Within r2SCAN, orthorhombic YScFe<sub>10</sub> (Pmmm) is found to have a principal EFG component V<sub>zz</sub> at the Y site of 7.33 ×10²¹ V/m², a η of the EFG at Y of 0.04, a principal EFG component V<sub>zz</sub> at the Sc site of 4.02 ×10²¹ V/m², a η of the EFG at Sc of 0.06, a magnitude of C<sub>Q</sub>(Sc) of 21.4 MHz and a highest NQR transition frequency for Sc of 4.58 MHz.
Within r2SCAN, monoclinic TlH<sub>5</sub>P<sub>2</sub>O<sub>8</sub> (C2/c) is found to have a principal EFG component V<sub>zz</sub> at the Tl site of -7.83 ×10²¹ V/m², a η of the EFG at Tl of 0.73, a principal EFG component V<sub>zz</sub> at the P site of 2.35 ×10²¹ V/m² and a η of the EFG at P of 0.92.